Calculated properties

Formula & System & Method & Remark & Result \\
\hline
Mo((CH3)3CN)* → Mo* + (CH3)3CN* on Mo(110) & - & harmonic transition-state theory on rev-vdW-DF2 & this method missed its lab check on barriers; a bond is so stretched that an adsorbate may be little more than its pieces; a ligand is bound by another atom than usual; the saddle has no imaginary mode on a rigid slab; the barrier may be far too high, as the path may not begin at the reactant's lowest pose & log10 of the forward rate constant in s⁻¹ (200 °C) 6.5; log10 of the forward rate constant in s⁻¹ (300 °C) 7.6; log10 of the forward rate constant in s⁻¹ (400 °C) 8.4 \\
surface reaction Ti(CH3)Cl3(ad) → TiCl3(ad) + CH3(ad) on Si-terminated TiSi2(021) (C49 phase, axis order a < c < b) & - & harmonic transition-state theory on r2SCAN+rVV10//rev-vdW-DF2 & the same calculation in rev-vdW-DF2 missed its lab check on barriers; DFT didn't follow the whole path & log10 of the forward rate constant in s⁻¹ (200 °C) 7.3; log10 of the forward rate constant in s⁻¹ (300 °C) 8.1; log10 of the forward rate constant in s⁻¹ (400 °C) 8.6; log10 of the reaction probability per collision from the gas (300 °C) -4.4 \\
the reaction AlCl* + H* → Al* + HCl* on Al/Rh-terminated RhAl(110) & - & harmonic transition-state theory on r2SCAN+rVV10//rev-vdW-DF2 & the same calculation in rev-vdW-DF2 missed its lab check on barriers; no saddle, and the path may rise further & log10 of the forward rate constant in s⁻¹ (200 °C, per site at unit coverages) -13.4; log10 of the forward rate constant in s⁻¹ (300 °C, per site at unit coverages) -8.7; log10 of the forward rate constant in s⁻¹ (400 °C, per site at unit coverages) -5.4; log10 of the backward rate constant in s⁻¹ (300 °C, per site at unit coverages) 12.8 \\
reaction Ru(C2H5)Cp(CO)2* → Ru(CH3CH)Cp(CO)2* + H* on Ru(0001) precovered with 3.1 C2H5 per nm² & 1.59 nm² cell & harmonic transition-state theory on rev-vdW-DF2 & this method missed its lab check on clean surfaces' barriers; the barrier may be too high, as the path starts above the reactants' lowest state; may be too fast, as any rise to the separated fragments isn't counted & log10 of the forward rate constant in s⁻¹ (200 °C) 7.0; log10 of the forward rate constant in s⁻¹ (300 °C) 8.1; log10 of the forward rate constant in s⁻¹ (400 °C) 8.9; log10 of the reaction probability per collision from the gas (300 °C, if the layer doesn't block it) 0.0 \\
SiFCH3* dissociation to SiCH3* + F* over the hexagonal MoSi2(10-11) surface with Si termination & - & harmonic transition-state theory on r2SCAN+rVV10//rev-vdW-DF2 & the same calculation in rev-vdW-DF2 missed its lab check on barriers & log10 of the forward rate constant in s⁻¹ (200 °C) 7.7; log10 of the forward rate constant in s⁻¹ (300 °C) 8.5; log10 of the forward rate constant in s⁻¹ (400 °C) 9.0; log10 of the backward rate constant in s⁻¹ (300 °C, per site at unit coverages) 6.8 \\
surface decomposition of RuH2(PF3)2* to RuH(PF3)2* + H* on the Al termination of RuAl(100) & - & harmonic transition-state theory on RPBE//rev-vdW-DF2 & - & log10 of the forward rate constant in s⁻¹ (200 °C) -0.4; log10 of the forward rate constant in s⁻¹ (300 °C) 2.0; log10 of the forward rate constant in s⁻¹ (400 °C) 3.8; log10 of the backward rate constant in s⁻¹ (300 °C, per site at unit coverages) 6.5 \\
the reaction AlH3(N(CH3)3)* → AlH2(N(CH3)3)* + H* on Al/Sc-terminated Al3Sc(111) precovered with 6.9 Cl per nm² & 1.16 nm² cell & harmonic transition-state theory on r2SCAN+rVV10//rev-vdW-DF2 & the same calculation in rev-vdW-DF2 missed its lab check on clean surfaces' barriers; an adsorbed state may be short-lived; it may split as it lands; may be too fast, as any rise to the separated fragments isn't counted & log10 of the forward rate constant in s⁻¹ (200 °C) 10.3; log10 of the forward rate constant in s⁻¹ (300 °C) 10.8; log10 of the forward rate constant in s⁻¹ (400 °C) 11.2 \\
Ta(NH3)F5(ads) → Ta(NH3)F4(ads) + F(ads) on ε-TaN(10-11) (N termination) & - & harmonic transition-state theory on r2SCAN+rVV10//rev-vdW-DF2 & the same calculation in rev-vdW-DF2 missed its lab check on barriers & log10 of the forward rate constant in s⁻¹ (200 °C) 9.5; log10 of the forward rate constant in s⁻¹ (300 °C) 10.1; log10 of the forward rate constant in s⁻¹ (400 °C) 10.5; log10 of the backward rate constant in s⁻¹ (300 °C, per site at unit coverages) 0.5 \\
Nb(CH3)2Cl(a) → Nb(CH3)Cl(a) + CH3(a) at the Si-terminated NbSi2(10-12) surface & - & harmonic transition-state theory on rev-vdW-DF2 & this method missed its lab check on barriers; the surface itself rearranges & log10 of the forward rate constant in s⁻¹ (200 °C) 8.5; log10 of the forward rate constant in s⁻¹ (300 °C) 9.2; log10 of the forward rate constant in s⁻¹ (400 °C) 9.8 \\
step in which adsorbed CH3CH(CH2)NCHCNC(CH2)CH2 and adsorbed O react to give adsorbed CH3CH(CH)NCHCNC(CH2)CH2 and adsorbed OH on Ni(111) & - & harmonic transition-state theory on RPBE//rev-vdW-DF2 & - & log10 of the forward rate constant in s⁻¹ (200 °C, per site at unit coverages) 1.7; log10 of the forward rate constant in s⁻¹ (300 °C, per site at unit coverages) 3.7; log10 of the forward rate constant in s⁻¹ (400 °C, per site at unit coverages) 5.2; log10 of the backward rate constant in s⁻¹ (300 °C, per site at unit coverages) 3.9 \\
reaction Co(acac)* → Co* + acac* on Al/Co-terminated CoAl(110) & acac: acetylacetonate & harmonic transition-state theory on optB88-vdW//rev-vdW-DF2 & the same calculation in rev-vdW-DF2 missed its lab check on barriers; the program warned about an electronic state; DFT didn't follow the whole path & log10 of the forward rate constant in s⁻¹ (200 °C) 4.8; log10 of the forward rate constant in s⁻¹ (300 °C) 6.4; log10 of the forward rate constant in s⁻¹ (400 °C) 7.5; log10 of the backward rate constant in s⁻¹ (300 °C, per site at unit coverages) 7.5 \\
reaction Rh(C2H4)(acac)* → Rh(acac)* + C2H4* on Rh(111) & acac: acetylacetonate & harmonic transition-state theory on r2SCAN+rVV10//rev-vdW-DF2 & the same calculation in rev-vdW-DF2 missed its lab check on barriers; the saddle has no imaginary mode on a rigid slab; the slab's lower magnetic state isn't used & log10 of the forward rate constant in s⁻¹ (200 °C) 10.3; log10 of the forward rate constant in s⁻¹ (300 °C) 10.9; log10 of the forward rate constant in s⁻¹ (400 °C) 11.3; log10 of the backward rate constant in s⁻¹ (300 °C, per site at unit coverages) 12.5 \\
surface decomposition of SiBr3* to SiBr2* + Br* on the Si termination of Mo3Si(110) & - & harmonic transition-state theory on rev-vdW-DF2 & this method missed its lab check on barriers & log10 of the forward rate constant in s⁻¹ (200 °C) 10.7; log10 of the forward rate constant in s⁻¹ (300 °C) 11.0; log10 of the forward rate constant in s⁻¹ (400 °C) 11.3; log10 of the backward rate constant in s⁻¹ (300 °C, per site at unit coverages) 11.1 \\
AlBr(ads) → Al(ads) + Br(ads) on Al3Ti(110) (Al termination) & - & harmonic transition-state theory on r2SCAN+rVV10//rev-vdW-DF2 & the same calculation in rev-vdW-DF2 missed its lab check on barriers & log10 of the forward rate constant in s⁻¹ (200 °C) 4.5; log10 of the forward rate constant in s⁻¹ (300 °C) 5.9; log10 of the forward rate constant in s⁻¹ (400 °C) 6.9; log10 of the backward rate constant in s⁻¹ (300 °C, per site at unit coverages) 8.3; log10 of the reaction probability per collision from the gas (300 °C) 0.0 \\
elementary step *CuI → *Cu + *I on the Al-terminated (001) surface of θ-phase CuAl2 & - & harmonic transition-state theory on rev-vdW-DF2 & this method missed its lab check on barriers; the saddle has no imaginary mode on a rigid slab; the surface itself rearranges & log10 of the forward rate constant in s⁻¹ (200 °C) 8.7; log10 of the forward rate constant in s⁻¹ (300 °C) 9.3; log10 of the forward rate constant in s⁻¹ (400 °C) 9.7; log10 of the reaction probability per collision from the gas (300 °C) 0.0 \\
CH2C(CH2)NH(ads) → CH2C(CH2)N(ads) + H(ads) on the Cu(111) surface & - & harmonic transition-state theory on RPBE//rev-vdW-DF2 & - & log10 of the forward rate constant in s⁻¹ (200 °C) -3.0; log10 of the forward rate constant in s⁻¹ (300 °C) -0.1; log10 of the forward rate constant in s⁻¹ (400 °C) 1.9; log10 of the backward rate constant in s⁻¹ (300 °C, per site at unit coverages) 5.3 \\